Q: What does DFT (r2SCAN) give for an O-vacancy defect with 2 added F near the interface of amorphous SiO2 on amorphous InGaZnO4, model 2 (a-InGaZnO4 side of interface 1, d = 3.2 Å) (remark: one site in one model; a nearby site is lower; a lower state of another sort isn't counted; a lower structure may be missing; includes a wider rearrangement of the stack; not checked against measurements)?
A: The Eb (positive = bound) vs. 2 isolated interstitial F atoms 7.0 Å into a-InGaZnO4, EF at the VBM of a-InGaZnO4 is 3.43 eV.